First-principles data

Crystal  Space group  System  Functional  Remark  Result
argutite (GeO₂)  -  substitutional osmium impurity at the germanium site, total spin moment of 0 μB in the +2 charge state and 1 μB in the +1 charge state  HSE06  -  offset ΔQ of the potential energy curve minima for charge states +2 and +1 0.88 amu^½ Å; maximum displacement of any atom between the q = +2 and q = +1 geometries 0.04 angstrom
3C-CSi  -  substitutional manganese impurity at the silicon site, total spin moment of 2 μB in the +1 charge state and 3 μB in the 0 charge state  HISS  -  offset ΔQ of the potential energy curve minima for charge states +1 and 0 0.73 amu^½ Å; maximum displacement of any atom between the q = +1 and q = 0 geometries 0.08 angstrom
β-Si3N4  P63/m  O on N's site next to interstitial O, on the N site with 3 Si neighbours at a mean 1.73 Å, net spin 1 μB at charge 0 and 0 μB at charge -1  HISS  -  offset ΔQ of the potential energy curve minima for charge states 0 and -1 3.22 amu^½ Å; maximum displacement of any atom between the q = 0 and q = -1 geometries 0.39 angstrom
monoclinic O₂Zr  -  carbon at an interstitial site, spin magnetic moments of 1 and 0 μB in charge states -3 and -4, respectively, metastable in charge state -4  HISS  one charge is never the lowest (negative U); the same atoms are lower as another defect  offset ΔQ of the potential energy curve minima for charge states -3 and -4 5.88 amu^½ Å; maximum displacement of any atom between the q = -3 and q = -4 geometries 0.47 angstrom
interstitial H near the interface of SiO2 on GaN(1-100)  -  1.3 Å into the GaN from interface 2, bonded to 1 N at charge +1, bonded to 3 Ga at charge -1  HSE06  one site in one model; its depth differs with its charge; this method missed its lab check; includes rebonding  total mass-weighted displacement, +1/-1 10.2 amu^½ Å
diamond cubic Si  Fd-3m  S on Si's site next to Se on Si's site, net spin 1 μB at charge +1 and 0 μB at charge 0  DD-r²SCAN  depends on the cell's size  offset ΔQ of the potential energy curve minima for charge states +1 and 0 0.50 amu^½ Å; maximum displacement of any atom between the q = +1 and q = 0 geometries 0.02 angstrom
monoclinic HfO₂  -  vacancy–hydrogen complex (Vac_Hf–Hᵢ), spin magnetic moments of 0 and 1 μB in charge states -1 and -2, respectively, metastable in charge state -2  r2SCAN  one charge is never the lowest (negative U)  offset ΔQ of the potential energy curve minima for charge states -1 and -2 7.27 amu^½ Å; maximum displacement of any atom between the q = -1 and q = -2 geometries 1.12 angstrom
GaInO₄Zn  P2/m  nitrogen–tin complex (N_O–Sn_Ga), with an ordered cation distribution, O site with local environment 2 Ga + 2 Zn, mean neighbour distance 2.03 Å, net spin moment 1 μB when the charge is +1 and 0 μB when it is 0, in a metastable geometry when it is 0  HSE06  -  offset ΔQ of the potential energy curve minima for charge states +1 and 0 3.33 amu^½ Å; maximum displacement of any atom between the q = +1 and q = 0 geometries 0.23 angstrom